[DFT-r2SCAN] FeNiIrGa (F-43m, cubic): sizes of spin moments (with spin-orbit coupling, Fe) = 3.22 μB, sizes of spin moments (with spin-orbit coupling, Ni) = 0.52 μB, sizes of spin moments (with spin-orbit coupling, Ir) = 0.45 μB, net spin moment (with spin-orbit coupling) = 4.12 μB per formula unit